Simulation summary

Calculations on cubic CuNiCo4S8 (F-43m, No. 216) with MS2 (remark: doubtful: it includes the strain energy of another functional's geometry) yield a mixing enthalpy with respect to Fd-3m CuCo2S4 and Fd-3m NiCo2S4 of 2.668 meV per atom.